Simulation summary

| compound | space group | system | functional | remark | result |
|---|---|---|---|---|---|
| Cl on O's site in amorphous In-Zn oxide (In:Zn = 5:1) | - | at an O site originally bonded to Zn at 1.90 Å, In at 2.09 Å, In at 2.22 Å, Fermi level at the conduction band minimum, against ½Cl2 and ½O2 | HSE06 (relaxed in HSE06) | a learned potential made the glass; not checked against measurements; one site in one model | ΔE_f (charge +1) 0.73 eV |
| isolated As⁰–Zr⁰ atom pair | - | lowest-lying state found, classical elastic scattering, repulsive part of the interaction, vs. relative kinetic energy | scalar-relativistic ωB97M-V | not checked against measurements | cross section for momentum transfer at an energy of 100 eV 4.54 Å²; cross section for momentum transfer at an energy of 300 eV 2.78 Å²; cross section for momentum transfer at an energy of 1000 eV 1.48 Å²; cross section for momentum transfer at an energy of 3000 eV 0.789 Å² |
| amorphous MoO3 with 4.1 × 10¹⁴ OH/cm² (model of Mo native oxide) | - | reaction O-H* + Hf(NO3)4 → O-Hf(NO3)3* + HNO3, in-plane cell area 1.46 nm² | HSE06-D3(BJ)//r2SCAN+rVV10 | r2SCAN+rVV10 missed its lab check on barriers; one patch of a glass that a learned potential made | transition-state energy relative to the adsorbed state 0.54 eV; saddle-point energy relative to the isolated reactants -0.34 eV |
| gaseous SF2Cl | - | name: chlorodifluorosulfur | ωB97X-D3(BJ) | - | charge on the S atom from Hirshfeld population analysis (HPA) 0.38 e; min. signed Hirshfeld charge on one F atom -0.15 e; max. Hirshfeld charge on one F atom -0.07 e; charge on the Cl atom from Hirshfeld population analysis (HPA) -0.15 e; Hirshfeld N_α − N_β for the S atom 0.57; minimum Hirshfeld spin population on any F atom 0.05 |
| Ni2Si | Pnma | Al on Ni's site, the 4c Ni site whose nearest neighbor is Si at 2.32 Å | RPBE | not checked against measurements | ΔE_f relative to the most stable Al site (Ni-rich limit set by E_f = 0 for a native defect) 2.27 eV; ΔE_f relative to the most stable Al site (Si-rich limit set by E_f = 0 for a native defect) 0.00 eV; ΔE_f relative to the most stable Al site (midpoint chemical potentials) 0.73 eV |
| bare Ru(0001) slab | - | (1-ethyl-1,4-cyclohexadiene)(ethylbenzene)ruthenium adsorbed on a full inhibitor layer of aniline (bound by aniline → C6H6N* + ½ H2; 1.9 per nm²), in-plane cell area 1.57 nm² | rev-vdW-DF2//r2SCAN+rVV10 | not checked against measurements | molecular adsorption energy, E(surface + molecule) − E(surface) − E(molecule) -0.94 eV |
| α-cristobalite SiO2(101) with 4.9 single Si-OH groups per nm² | - | reaction O-H* + Zr(NEtMe)4 → O-Zr(NEtMe)3* + HNEtMe (first ligand exchange), in-plane supercell area 1.63 nm² | r2SCAN+rVV10 | this method missed its lab check on barriers; no saddle was found | activation barrier from the start of the path 0.00 eV |
| amorphous HfO2 with 6.7 OH/nm² | - | tetrakis(tert-butoxo)hafnium adsorbed on a full inhibitor layer of (dimethylamino)trimethylsilane (bound by SiMe3(NMe2) + H* → SiC3H9* + C2H7N; 2.5 per nm²), in-plane cell area 1.19 nm² | rev-vdW-DF2//r2SCAN+rVV10 | not checked against measurements; crowded by its periodic images; one patch of a glass that a learned potential made | molecular adsorption energy, E(surface + molecule) − E(surface) − E(molecule) -0.83 eV |